| Formula | Space group | System | Theory | Remark | Result | experiment |
|---|---|---|---|---|---|---|
| zinc blende boron monoarsenide | - | -0.5% equibiaxial strain in (001) | HSE06@PBE | - | calculated smallest valence-to-conduction band gap at the same k-point 4.034 eV | unstrained BAs (F-43m): smallest direct gap = 4.12 eV (298 K, ellipsometry) |
| Mn2SeTe | P-4m2 | - | HSE03 | not the ground state | largest atomic spin magnetic moment 4.537 μ_B | - |
| Ti$_{2}$N$_{2}$O | Cmc2$_{1}$, No. 36 | - | MACE-MPA-0+D3(BJ) (machine-learned potential) | - | compression modulus 30 GPa | - |
| ordered InP$_{0.4}$Sb$_{0.6}$ | Imm2, No. 44 | uniaxially strained by +1% along [010] | DFT (r2SCAN) | - | average volume per atom 31 Å^3/atom | - |
| ordered Si$_{0.5}$Ge$_{0.5}$ | Ama2, No. 40 | shear strain of +4.5% between the [001] and [010] directions | PBE+rVV10L | - | ΔE vs. the undeformed cell 9.132 meV per atom; shear component of the stress tensor 2.963 GPa | - |
| MoReS$_{3}$Se | P3m1, No. 156 | - | PBE+D3(BJ) | - | average volume per atom 18 Å^3/atom | - |
| ordered In$_{0.5}$Ga$_{0.5}$S | R3m, No. 160 | -2% equibiaxial strain in (0001) | PBE+D3(BJ) | - | a 3.648 Å; lattice parameter c 23.91 Å; D$_{calc}$ 4.495 g/cm3; mean NN distance 2.423 Å; min. Ga–1NN distance 2.357 Å; longest Ga bond length in the first coordination shell 2.622 Å | - |
| TiCrN2 | P4/mmm | on the lattice of TiMoN2 | optB86b-vdW | - | magnetization M 0.6 Bohr magnetons per atom | - |
| ordered Na$_{0.5}$Li$_{0.5}$C | Imm2, No. 44 | +3% equibiaxial strain in (010) | DFT (PBE) | - | calculated smallest valence-to-conduction band gap at the same k-point 3.495 eV | - |
| MoNb$_{2}$ZrN$_{4}$ | P2/m, No. 10 | - | LAK | - | density of states within about 0.2 eV of the Fermi energy 0.268 states/eV per atom | - |
| TiSnPb$_{2}$O$_{6}$ | Pmm2, No. 25 | - | SevenNet-0 (machine-learned potential) | - | wavenumber of the lowest-lying optical phonon at the Brillouin zone centre (negative if imaginary) 47.63 cm^-1 | - |
| Al2PSb | R3m | +2% biaxial strain in the (0001) plane | DFT (PBEsol) | - | calculated VBM–CBM gap 0.3 eV | - |